Calculated properties

[r2SCAN+rVV10] unsupported 6-cation-layer slab model of the rutile (P42/mnm) TiO₂ (100) surface, 2×2 cell, with 3 × (O replaced by 2 F) on each face per 54 Å² cell (remark: not checked against measurements): mean nearest-neighbor cation–anion distance in cation layer 1 from the surface (two-face average) = 1.876 Å, mean nearest-neighbor cation–anion distance in cation layer 2 from the surface (two-face average) = 1.940 Å, mean nearest-neighbor cation–anion distance in cation layer 3 from the surface (two-face average) = 1.951 Å
[transition-state theory on r2SCAN+rVV10] bare Mo(110), reaction MoOCl4 → MoCl4* + O* at a full inhibitor layer of butylphosphonic acid (bound by BuPO3H2 → PC4H10O3* + ½ H2; 5.9 per nm²), 1.54 nm² cell, gas at 10 Pa (remark: not checked against measurements; each molecule is taken to wait as the bound ion; from a constrained structure, not a true saddle; its electronic state is in doubt; other bonds change too; the adsorbed precursor is ionized, so this holds only at about one per cell; the final products' energy is unknown; the inhibitors move aside, over an unknown barrier; the top may be a constrained point on the way into the layer; with estimated vibrations): log10 of the site-normalised net rate (s⁻¹) at 250 °C, parallel reactions not considered = -67.4, log10 of the site-normalised net rate (s⁻¹) at 400 °C, parallel reactions not considered = -49.7, log10 of the site-normalised net rate (s⁻¹) at 550 °C, parallel reactions not considered = -39.9
[HSE06] rutile tin dioxide (P4₂/mnm), Ga replacing Sn (remark: a charge may not be stable; the host's gap may be too narrow; not checked against measurements): acceptor ionization energy (0/1-) = 0.70 eV, transition level ε(0/1-) measured down from the CBM = 2.16 eV
[PBEsol] AlHfAu₂ (Fm3̄m), r2SCAN structure (remark: the lattice has imaginary phonons at 295 K in one or more functionals): average Fermi velocity = 8.96 ×10⁵ m/s
[r2SCAN ΔSCF on r2SCAN+rVV10 geometries] clean (110) surface of tungsten, surface W atom (bonded to 10 W, and to C of the adsorbate; 0.1 Å above the adsorbate-free surface's top heavy atom; one of 4 alike) beside reacted tricarbonyl(1,3-cyclohexadiene)ruthenium (split into C8H8O2Ru (on W) and CO (on W)), coverage 0.88 per nm² (remark: its lab check passed, but had no case like this; other products may be lower): W 4f7/2 XPS peak position on a Fermi-referenced binding-energy scale calibrated with one measured line = 31.19 eV, XPS chemical shift of W 4f7/2 from the substrate component = -0.20 eV, initial-state W 4f7/2 chemical shift referenced to the substrate signal = -0.11 eV, final-state relaxation term in BE(W 4f7/2) − BE(substrate W 4f7/2) = -0.09 eV
[r2SCAN with HSE06 band edges] GeSi3 (P-4m2), Ba on Ge's site, an ordered alloy, in the growth that favours it most, with chemical potentials relative to the elements of -1.87 eV for Ba and 0 eV for Ge (remark: not converged with the cell's size; the defect may not keep this charge in a larger cell; not checked against measurements): formation energy in the +2 charge state with the Fermi level at the valence band maximum = 5.51 eV, formation energy in the +1 charge state with the Fermi level at the valence band maximum = 5.52 eV
[r²SCAN] a-InGaZnO₄ (cooling rate 3 K/ps), O atom (bonded to 2 Ga and 2 Zn; 2.83 Å from the defect) at an O vacancy holding one H (charge +1; as H on metal; the missing O was bonded to 2 In, 1 Ga and 1 Zn; nearest metals In at 2.1 Å, Zn at 2.2 Å, Ga at 2.2 Å, In at 2.8 Å and Ga at 3.3 Å) (remark: not checked against measurements; a learned potential made the glass; includes a lasting rearrangement of the glass; without the cell's charged background, about 0.2 eV higher per unit of positive charge; with the core hole its sign may differ): initial-state O 1s core-level binding energy shift relative to the O average in the defect-free film = 0.81 eV, initial-state chemical shift of the O 1s XPS binding energy from the same atom's defect-free value = 0.20 eV
[r2SCAN on r2SCAN+rVV10 geometries] amorphous HfO2 with 6.7 OH per nm², surface Hf atom (bonded to 7 O; 2.6 Å below the adsorbate-free surface's top heavy atom) beside intact adsorbed Hf(NMe2)4, coverage 0.84 per nm² (remark: one small patch, and a learned potential made the glass; at best metastable, as a reacted form is lower; a bond of the surface opens): Bader atomic charge q(Hf) in the electronic ground state = 2.65 e, Hf Bader charge (core-hole state, incl. hole charge) = 2.80 e